{"compound": "F6 Ir1 Ni1", "space_group": "P-31c, no. 163", "method": "r²SCAN+U shifted to the HSE06 gap", "zero-frequency electronic refractive index": 1.76, "electronic part of the relative permittivity (ε_el)": 3.08, "589 nm refractive index": 1.91, "long-wavelength refractive-index anisotropy": 0.028, "optical anisotropy Δn (589 nm)": 0.051, "threshold energy for direct absorption of 1 per micrometer [eV]": 2.09}
{"compound": "Br8 Ca1 Sn3", "space_group": "R-3m, no. 166", "method": "r²SCAN+rVV10 shifted to the HSE06 gap", "zero-frequency electronic refractive index": 2.18, "electronic part of the relative permittivity (ε_el)": 4.77, "589 nm refractive index": 2.30, "long-wavelength refractive-index anisotropy": 0.089, "optical anisotropy Δn (589 nm)": 0.097, "Abbe no.": 13}
{"compound": "Co1 Na2 O3", "space_group": "C2/m, no. 12", "method": "r²SCAN+U shifted to the HSE06 gap", "zero-frequency electronic refractive index": 2.32, "electronic part of the relative permittivity (ε_el)": 5.36, "589 nm refractive index": 2.53, "long-wavelength refractive-index anisotropy": 0.324, "optical anisotropy Δn (589 nm)": 0.427, "Abbe no.": 7.0}
{"compound": "Br6 Cs1 Mn1 Tm1", "space_group": "P312, no. 149", "method": "r²SCAN+U+rVV10 shifted to the HSE06 gap", "zero-frequency electronic refractive index": 1.74, "electronic part of the relative permittivity (ε_el)": 3.03, "589 nm refractive index": 1.77, "long-wavelength refractive-index anisotropy": 0.009, "optical anisotropy Δn (589 nm)": 0.011, "Abbe no.": 31}